DFT results

According to GGA-PBEsol, PdSn₄ (space group C2/m, No. 12) has a unit cell dimension a of 9.070 angstrom, a b-axis lattice constant of 9.174 angstrom and a cell length c of 5.660 angstrom.
At the evGW0@r²SCAN level, a sheet of HgTeSe₂ (space group C2/m, No. 12) (2 monolayers) shows a calculated minimum direct energy gap of 1.923 eV.
At the mTASK level, a substitutional Cl impurity at the O site (6-fold site) in Ca₄O₃F₂ (space group C2/m, No. 12) (sublattice concentration 1/9) shows a total magnetization of the cell of 1 Bohr magnetons and a highest spin magnetic moment among all atomic sites of 0.066 Bohr magnetons.
At the HSE level, ZnCrAlS4 (space group Imma) shows a calculated widest band gap in the vicinity of the Fermi level of 2.246 eV, a calculated energy of the lowest unoccupied state relative to the highest occupied state of 2.246 eV and a highest spin magnetic moment among all atomic sites of 2.955 Bohr magnetons.